{"compound": "methyl-functionalized amorphous SiO2 (model of SiOCH) with 2.8 Si-CH3/nm² and 1.4 OH/nm²", "system": "reaction O-H* + Ru(EtCp)2 → O-Ru(EtCp)* + EtCpH (Ru(EtCp)2 = bis(ethylcyclopentadienyl)ruthenium) at a full inhibitor layer of (dimethylamino)dimethyl(octyl)silane (bound by SiMe2(nOct)(NMe2) + H* → SiC10H23* + C2H7N; 0.7 per nm²), 1.45 nm² cell, gas at 10 Pa", "method": "transition-state theory on ωB97M-V//r2SCAN+rVV10", "remark": "not checked against measurements; one patch of a glass that a learned potential made; the slab may have a lower form; with estimated vibrations", "log10 of the net rate per site in s⁻¹ at 150 °C, for this reaction in the absence of competing ones": -26.2, "log10 of the net rate per site in s⁻¹ at 250 °C, for this reaction in the absence of competing ones": -20.4, "log10 of the net rate per site in s⁻¹ at 350 °C, for this reaction in the absence of competing ones": -16.6}
{"compound": "gas-phase silylation Ru(Me-amd)2(CO)2 + SiH4 → Ru(Me-amd)(SiH3)(CO)2 + HMe-amd", "system": "HMe-amd: N,N'-dimethylacetamidine, Me-amd: N,N'-dimethylacetamidinate", "method": "PW6B95-D3(BJ)//ωB97X-D3(BJ)", "remark": "not checked against measurements", "enthalpy barrier at 298 K with respect to the free reactants on the singlet potential energy surface [kJ mol⁻¹]": 55.2}
{"compound": "the gas-phase reaction GeF4(NCMe) → GeF4 + MeCN", "system": "NCMe: acetonitrile", "method": "ωB97M(2)//PBE0-D3(BJ)", "remark": "not checked against measurements", "bond dissociation enthalpy, ΔH_298 [kJ mol⁻¹]": 26.0}
{"compound": "the gas-phase reaction TiCl4 + C6H5OH → Ti(OC6H5)Cl3 + HCl", "system": "second reactant: a molecular model of a phenolic hydroxyl; surface modeled: an oxidised carbon mask, or a resist", "method": "r2SCAN-D4//ωB97X-D3(BJ)", "remark": "not checked against measurements", "ΔH_rxn at 298 K [kJ mol⁻¹]": -8.8}
{"compound": "pristine Ru(0001)", "system": "reaction Ti(NMe2)4 → C8H23N4Ti* + H* (by C-H scission; Ti(NMe2)4 = tetrakis(dimethylamido)titanium) at a full inhibitor layer of acetic acid (bound by AcOH → C2H3O2* + ½ H2; 7.6 per nm²), less one molecule per cell,, 1.57 nm² cell, gas at 10 Pa", "method": "transition-state theory on r2SCAN+rVV10", "remark": "not checked against measurements; a product has no bond to the surface, and might desorb; assumes that the H is carried off; with estimated vibrations", "log10 of the net rate per site in s⁻¹ at 150 °C, for this reaction in the absence of competing ones": -12.7, "log10 of the net rate per site in s⁻¹ at 250 °C, for this reaction in the absence of competing ones": -11.6, "log10 of the net rate per site in s⁻¹ at 350 °C, for this reaction in the absence of competing ones": -10.8}
{"compound": "missing O atom with H added, near the boundary of amorphous Al2O3 on amorphous InGaZnO4", "system": "1.2 Å into the amorphous Al2O3 from interface 1", "method": "r2SCAN", "remark": "one site in one model; includes a wider rearrangement of the stack; a lower structure may be missing; the passivant doesn't stay bonded at the defect; not checked against measurements", "ΔE of the passivation reaction with H2 molecules as reference, EF = midgap of a-InGaZnO4 (ΔE < 0 exothermic) [eV]": -1.52}
{"compound": "a-Al2O3 (7.2 F/nm²)", "system": "N atom (bonded to 3 H, and to Al of the surface) of intact adsorbed NH3, coverage 0.90 per nm²", "method": "HSE06 ΔSCF on r2SCAN+rVV10 geometries", "remark": "not checked against measurements; one small patch, and a learned potential made the glass; the surface is metastable, as it has a lower form; a bond of the surface opens", "ΔBE(N 1s) vs. gas-phase NH3 (reference N bonded to 3 H) [eV]": 2.41}
{"compound": "BN (boron nitride)", "space_group": "No. 216", "system": "W substitutional on B", "method": "HSE06", "distance between W and its nearest neighbor N in the +2 charge state [Å]": 1.83, "displacement of W from the lattice site in charge state +2 [Å]": 0.02, "distance between W and its nearest neighbor N in the +1 charge state [Å]": 1.86, "displacement of W from the lattice site in charge state +1 [Å]": 0.02, "distance between W and its nearest neighbor N in the 0 charge state [Å]": 1.84, "displacement of W from the lattice site in charge state 0 [Å]": 0.18}
{"compound": "CH3CH2CH2CH2 adsorbed on the Ni/Si-terminated NiSi(111) surface", "method": "optB88-vdW//rev-vdW-DF2", "remark": "the same calculation in rev-vdW-DF2 missed its lab check", "formation energy (reference species: CH4(g), H2(g)) [eV]": 1.22}
{"compound": "LuRu3B2", "space_group": "P6/mmm", "method": "RPBE", "remark": "the lattice has imaginary phonons at 295 K in one or more functionals", "a [Å]": 5.5047, "lattice constant c [Å]": 3.0341, "measured": "a = 5.454 Å (hexagonal CeCo3B2 type)"}
{"compound": "LaAu", "space_group": "Cmcm", "system": "r2SCAN structure, axes a < c < b", "method": "r2SCAN + Boltzmann transport with a constant mean free path", "remark": "not checked against measurements", "[ρ(B) − ρ(0)]/ρ(0) (orbital, B ⊥ J, mean of three axes, Bλ = 100 T nm) [%]": 1.6, "[ρ(B) − ρ(0)]/ρ(0) (orbital, B ⊥ J, mean of three axes, Bλ = 1000 T nm) [%]": 43, "orbital Δρ/ρ (B ∥ I, three-axis average, Bℓ = 100 T nm) [%]": 0.70, "orbital Δρ/ρ (B ∥ I, three-axis average, Bℓ = 1000 T nm) [%]": 16}
{"compound": "gas-phase reaction SiH3(vinyl) → SiH4 + C2H2", "method": "PBE0-D3(BJ)", "remark": "not checked against measurements", "ΔH‡ (298 K), one step [kJ mol⁻¹]": 383.8, "single-step entropy of the transition state relative to the reactants at 298 K and 1 bar [J/(mol K)]": 10}
{"compound": "otherwise H-covered Si(001) with a (2×1) reconstruction", "system": "reaction Cl* + H* → HCl(g) (recombinative desorption) with one atom from each of two neighbouring top atoms that aren't dimerised (SiH-Cl and GeH-H), 2.36 nm² cell", "method": "transition-state theory on HSE06-D3(BJ)//r2SCAN+rVV10", "remark": "r2SCAN+rVV10 missed its lab check on barriers; a lower path may exist", "lg(k/s⁻¹) at 400 °C": -2.0, "lg(k/s⁻¹) at 600 °C": 1.4, "lg(k/s⁻¹) at 800 °C": 3.6, "lg(k/s⁻¹) at 1000 °C": 5.1}
{"compound": "the Mo vacancy on bcc Mo(321)", "system": "ideal cut", "method": "RPBE + transition-state theory with r2SCAN vibrations", "remark": "the same calculation in r2SCAN missed its lab check on pure metals' adatoms; a lower path may exist", "log10 of the defect diffusivity perpendicular to [-111] in cm²/s at 300 °C": -21.7, "log10 δD_s (cm³/s) at 100 °C, ⊥ [-111]": -47.8, "log10 δD_s (cm³/s) at 300 °C, ⊥ [-111]": -33.9, "log10 δD_s (cm³/s) at 400 °C, ⊥ [-111]": -30.0}
{"compound": "gaseous IrH(PF3)4", "system": "name: hydridotetrakis(trifluorophosphine)iridium", "method": "ωB97M-V without VV10//ωB97X-D3(BJ)", "permanent dipole moment [D]": 0.46}
{"compound": "a-InGaZnO4 model prepared by cooling at 270 K/ps", "system": "Ga atom (bonded to 4 O; 3.73 Å from the defect) at interstitial H (charge -1; as a hydroxyl; nearest metals Ga at 2.4 Å, In at 2.5 Å, Zn at 2.5 Å, In at 2.8 Å and In at 2.8 Å)", "method": "LAK on r2SCAN geometries", "remark": "such values missed their lab check; a learned potential made the glass; metals trap two of the electrons, and in HSE06 such forms are almost never as stable as charge +1; includes a lasting rearrangement of the glass", "quadrupole interaction constant C_Q of the ⁷¹Ga nucleus [MHz]": -17.4}
{"compound": "the reaction IrH(CO)2* → IrH(CO)* + CO* on Ir(111)", "method": "optB88-vdW//rev-vdW-DF2", "remark": "this method puts whole depositions too far uphill", "ΔE of reaction with adsorbates at infinite separation [eV]": -0.14}
{"compound": "gaseous SiEtCl3", "system": "name: trichloro(ethyl)silane", "method": "r2SCAN-D4//ωB97X-D3(BJ)", "remark": "not checked against measurements", "ionisation energy (vertical) [eV]": 10.53, "AIE [eV]": 9.80, "E(neutral) − E(anion) at the anion's equilibrium geometry [eV]": 2.53}
{"compound": "reaction Mo((CH3)3CN)(N(CH3)2)2* → Mo((CH3)3CN)(N(CH3)2)* + N(CH3)2* on Si-terminated tetragonal MoSi2(112)", "method": "optB88-vdW//rev-vdW-DF2", "remark": "the same calculation in rev-vdW-DF2 missed its lab check; the barrier may be too low, as DFT didn't follow the whole path", "activation barrier relative to the adsorbed reactant [eV]": 0.21}
{"compound": "H2O2-mediated oxidation of the Si–Si bond of Si(SiH3)(SnH3)(OH)-SiH3 (a molecular model of SiGeSn) in water", "system": "3 further explicit waters, etchant at 1 mol/L, one-step oxidation", "method": "B3LYP-D4/C-PCM", "remark": "this method missed its lab check; a lower path may exist", "rise in G at 25 °C evaluated between the same two points as the ωB97M-V barrier [kJ mol⁻¹]": 118.4}
{"compound": "gaseous AsCl(SMe)", "system": "name: chloro(methanethiolato)arsenic", "method": "ωB97M-V//ωB97X-D3(BJ)", "remark": "not checked against measurements", "AIE [eV]": 7.59}
{"compound": "amorphous Si3N4 with 4.3 NH2 and 4.3 NH per nm²", "system": "reaction Ta(NtBu)(NMe2)3 → TaC10H27N4* (in which the surface's N-Si bond parts; Ta(NtBu)(NMe2)3 = (tert-butylimido)tris(dimethylamido)tantalum), 1.16 nm² cell, gas at 10 Pa", "method": "transition-state theory on r2SCAN+rVV10", "remark": "this method missed its lab check on sticking probabilities; crowded by its periodic images; its edge-sharing tetrahedra may be unusually reactive; one patch of a glass that a learned potential made; the slab has a lower form; with estimated vibrations", "log10 of the frequency factor for reaction of the adsorbed molecule in s⁻¹ at 250 °C": 11.1, "lg(k/s⁻¹) for the reaction starting from the adsorbed state, 250 °C": -0.4}
{"compound": "the gas-phase dissociative ionization e⁻ + Si(NMe2)2(OMe) → Si(NMe2)2⁺ + OCH3 + 2 e⁻", "method": "ωB97M-V//ωB97X-D3(BJ)", "remark": "not checked against measurements", "Eth (thermochemical, 0 K) [eV]": 10.29}
{"compound": "freestanding ZrO2 membrane with (001) faces and 6 cation layers, derived from the polar oIII polymorph (Pca2_1)", "system": "polar axis c, with 1 H2O taken up on each face per 27 Å² cell, faces named by its polarization as cut", "method": "r2SCAN+rVV10", "remark": "not checked against measurements; the film left that phase as it relaxed, and what it became depends on the search", "excess normal force per unit width per face along the 5.06 Å cell edge (positive in tension) [N/m]": -1.36, "surface excess stress per side of the slab, at right angles to the 5.06 Å cell axis (negative if compressive) [N/m]": 3.93, "excess shear stress per face along the 5.06 Å cell edge (absolute value) [N/m]": 0.85}